Computed values

[r2SCAN + T-matrix and Boltzmann transport] 3C-SiC, Nb at the C position, relaxed off-site Nb, interstitial–vacancy-like configuration, defect charge +3, excluding scattering by free electrons and holes (remark: this method missed its lab check on dopants that give free carriers; the defect's scattering is probably a little low; may not be converged in the phonon mesh; rough, as it's largely extrapolated to long waves): phonon thermal conductivity at 300 K and a defect density of 1 × 10²¹ cm⁻³ = 54.9 W/(m·K)